First-principles data

formula & space group & theory & percent change of axes for 1 percent of volume (a) & percent change of axes for 1 percent of volume (b) & percent change of axes for 1 percent of volume (c) \\
\hline
KHCO3 & P21/c & r²SCAN+rVV10 & 0.33 & 0.26 & 0.25 \\